Calculated properties

With DD-RSH-CAM, we obtain for In on C's site in 4H-SiC in P63mc (on the 2b site with 4 Si neighbours at a mean 1.88 Å) (remark: this method missed its lab check on levels) a full width at half maximum of the emission band at 300 K for hole capture at charge -1 of 0.39 eV.
With DD-RSH-CAM, we obtain for substitutional Ni on the Hf site in monoclinic hafnia in P2$_{1}$/c, monoclinic (remark: a charge may not be stable; this method missed its lab check on levels) a luminescence band width at 300 K for capture of an electron by the defect with charge -1 of 0.68 eV.
Calculations on substitutional Ni on the Zr site in t-zirconium dioxide with HSE (remark: this method missed its lab check on levels) yield a luminescence band width at 300 K for capture of an electron by the defect with charge -1 of 0.71 eV.